Computed values

ωB97M-V/SMD//B3LYP-D4 gives the transition state in the aqueous cleavage of the Ge-Ge bond of GeH2(OH)-GeH3 (a cluster model of germanium) by acid hydrolysis with H3O⁺ (3 further explicit waters, etchant at 1 mol/L, direct path with no adduct; at this point: Ge-O forms, Ge-Ge breaks and H transfer) a WBI(Ge–Ge_leaving) of 0.12, a q_IAO(central Ge) of 1.17 e, an intrinsic atomic orbital (IAO) charge of the departing germanium of -0.33 e and a Ge-O WBO (bond being formed) of 0.62.